formula; symmetry; case; functional; result
LaRhGe; P4/nmm; (001) surface; r²SCAN; electron work function 2.22 eV
Mg3Hf2Pd3; P4mm; -; r²SCAN; ΔEf -0.58 eV atom⁻¹